Computed values

monoclinic Mg₂Ta₂O₇ (#12)
functional: DFT-r2SCAN
hole mass (harmonic mean over directions): 1.567 m_e
median energy of the optical transitions: 9.217 eV

NbO (P-6m2)
functional: DFT-r2SCAN
formation energy: -1.70 eV/atom
experimental value: NbO (Pm-3m): formation enthalpy = -406 kJ/mol (298 K)

Re2GaC (P63/mmc), at 2.5 GPa
functional: CHGNet 0.3.0 (machine-learned potential)
volume: 12.5 Å³/atom

trigonal AuPd₂NiSn₂ (#156)
functional: DFT-PBEsol
volume: 16.2 Å³/atom

In3GaAs3Sb (Amm2)
functional: SOGGA11
formation energy: -0.12 eV/atom

monoclinic RbTaCl₆ (#12)
functional: vdW-DF-C09
hole mass (harmonic mean over directions): 1.508 m_e

rhombohedral TaNbV₂C₃ (#160)
functional: HSE12s
computed band gap: 0.00 eV

monoclinic MnFe₃PdNi (#6)
functional: DFT-PBEsol
density of states within about 0.2 eV of the Fermi level: 1.258 states/eV per atom
spin polarisation near the Fermi level: 11.42 %
largest spin moment on one atom: 2.484 μB

monoclinic Sb₂STe₂ (#10), uniaxially strained by +2% along [010]
functional: HSE06+D3
lattice constant a: 7.069 Å
lattice constant b: 4.208 Å
lattice constant c: 10.28 Å
density: 5.862 g/cm³
mean distance to the nearest neighbour: 2.797 Å
shortest distance from Sb to its first shell of neighbours: 2.601 Å

monoclinic Zr₃Ir₂Si₄ (#12)
functional: DFT-r2SCAN
density: 8.626 g/cm³
mean distance to the nearest neighbour: 2.487 Å
lattice constant a: 10.33 Å
lattice constant b: 3.973 Å
lattice constant c: 7.688 Å
β of the conventional cell: 109.9 °

orthorhombic Co₂AgCu (#51)
functional: EAM (force field)
volume: 13.1 Å³/atom

orthorhombic BeCdZnSe₃ (#44)
functional: DFT-PBEsol
computed smallest direct gap: 1.360 eV

K2SrCd2Te4 (C2/m)
functional: DFT-r2SCAN
formation energy: -1.15 eV/atom

trigonal magnesium hexafluorostannate (#149)
functional: PET-MAD-S 1.6 (machine-learned potential)
bulk modulus: 54 GPa

rhombohedral Ag₂Cu₃ (#166)
functional: DFT-PBEsol
bulk modulus: 141 GPa

trigonal Ge₅Si₁₀C (#156)
functional: GFN1-xTB (tight binding)
volume: 21.4 Å³/atom

trigonal Cd₃BeSSe₃ (#156)
functional: DFT-HSE06
computed smallest direct gap: 1.841 eV

NbIr (P4/mmm), +2% uniaxial strain along [001], other dimensions held
functional: DFT (LDA)
reflectance at 589 nm: 61.22 %
refractive index at 589 nm: 4.533
extinction coefficient at 589 nm: 4.018
refractive index at 193 nm: 1.174
extinction coefficient at 193 nm: 2.578

monoclinic C₄H₁₂Cl₂PtS₂ (#14), at 1 gigapascals
functional: rMGGAC
computed smallest direct gap: 3.338 eV

Pd4AuIn (C2/m)
functional: vdW-DF-C09
volume: 15.8 Å³/atom

orthorhombic V₅Ge (#65)
functional: PET-OMat-S (machine-learned potential)
remark: without LO-TO splitting
highest zone-center phonon frequency: 313 cm-1

Mn2Mo3Pt2Ni3 (P4/mmm), -2% biaxial strain in the (110) plane
functional: BEEF-vdW
net magnetic moment: 0.77 μB/atom

orthorhombic ordered Ba₀.₅Sr₀.₅ZrO₃ (#44), uniaxially strained by -1% along [100]
functional: AM05
remark: doubtful
hole mass (harmonic mean over directions): 2.368 m_e

orthorhombic WPt₅ (#38)
functional: DFT-r2SCAN
formation energy: -0.14 eV/atom